Simulation summary

With DFT (r2SCAN), we obtain for a neutral V$_{La}$ center (13-fold site) in tetragonal intermetallic CaLa$_{2}$Zn (P4mm) (32-atom simulation cell) a DOS near E$_{F}$ (about ±0.4 eV) of 1.093 states/eV per atom.